Simulation summary

| crystal | system | theory | remark | reaction threshold energy from thermochemistry at 0 K [eV] |
|---|---|---|---|---|
| gas-phase dissociative electron attachment e⁻ + AlPhCl2 → AlPhCl⁻ + Cl | - | PBE0-D3(BJ)//ωB97X-D3(BJ) | not checked against measurements | 3.34 |
| Cl-loss channel forming SiBr$_2$I⁻ in DEA to gaseous SiClBr$_2$I | - | CCSD(T)//ωB97X-D3(BJ) | not checked against measurements | 1.24 |
| the gas-phase dissociative ionization e⁻ + HNEtMe → CH3NHCHCH3⁺ + H + 2 e⁻ | parent molecule: ethylmethylamine | B2GP-PLYP-D3(BJ)//ωB97X-D3(BJ) | this method's mean absolute error is over its lab check's limit | 9.03 |
| the gas-phase dissociative electron attachment e⁻ + SiMe3(NEtMe) → SiMe3 + NEtMe⁻ | - | ωB97M-V//ωB97X-D3(BJ) | not checked against measurements | 3.54 |
| polar dissociation of an isolated CHF$_2$I molecule to CHFI⁺ and F⁻ by electron impact | - | B2GP-PLYP-D3(BJ)//ωB97X-D3(BJ) | not checked against measurements | 9.58 |
| the gas-phase dissociative electron attachment e⁻ + MoCpH(CO) → MoCpH⁻ + CO | - | ωB97M-V//ωB97X-D3(BJ) | not checked against measurements | 0.83 |
| gas-phase dissociative electron attachment e⁻ + Te(SiMe3)Cl → TeCl + SiMe3⁻ | - | PBE0-D3(BJ)//ωB97X-D3(BJ) | not checked against measurements | 2.12 |
| H-loss channel forming SnH(C$_2$H$_4$)⁻ in DEA to gaseous SnH$_2$(C$_2$H$_4$) | - | r2SCAN-D4//ωB97X-D3(BJ) | not checked against measurements | 1.21 |
| gas-phase electron-impact dissociative ionization SiH$_3$(NC$_4$H$_8$) + e⁻ → NC$_4$H$_8$⁺ (rearranged) + SiH$_3$ + 2e⁻ | ligand: pyrrolidino | PBE0-D3(BJ)//ωB97X-D3(BJ) | not checked against measurements | 8.85 |
| Cl-loss channel forming SCl$_2$⁻ in DEA to gaseous SCl$_3$ | - | PBE0-D3(BJ)//ωB97X-D3(BJ) | not checked against measurements | -1.15 |
| the gas-phase ion-pair formation e⁻ + YCl3(OH2) → YCl3⁻ + H2O⁺ + e⁻ | - | CCSD(T)//ωB97X-D3(BJ) | not checked against measurements | 12.19 |
| the gas-phase dissociative ionization e⁻ + LaH(vinyl)2 → LaH(vinyl) + C2H3⁺ + 2 e⁻ | - | CCSD(T)//ωB97X-D3(BJ) | not checked against measurements | 11.99 |